Calculated properties

r2SCAN gives Ga4GeSiTe2 (space group I-4, #82) a formation energy of -0.2 eV/atom.
r2SCAN+rVV10 predicts that tetragonal BiOI (space group P4/nmm, #129) has an average electron effective mass of 0.31 m_e.
r2SCAN+D4 predicts that BN (space group Immm, #71) has a magnetic moment of 0.0 μB per atom.
HSE06 predicts that SrMgH4 (space group Cmc21) (remark: without LO-TO splitting) has a highest phonon wavenumber at q = 0 (without LO–TO splitting) of 1426 cm^-1.
r2SCAN+rVV10 predicts that LiMnP (space group P4/nmm, #129) has a highest magnetic moment on any atom of 3.80 μ_B, a saturation magnetization of 0.00 T and an energy by which FM order is favored over the best competing order of -540 meV per magnetic atom.
r2SCAN, from the Fermi surface gives RbGa7 (space group R-3m, #166) an average plasma frequency ω_p of 2.50 eV.
phonons alone in r2SCAN, at 300 K gives cubic perovskite BaNbO3 a r2SCAN electron mean free path at room temperature of 16.0 nm.
r2SCAN+rVV10 predicts that LiScS2 (space group P-3m1, #164) has a frequency of the softest optical mode at the Brillouin-zone center of 159 cm^-1 and a highest Γ-point phonon frequency including LO–TO splitting of 443 cm^-1.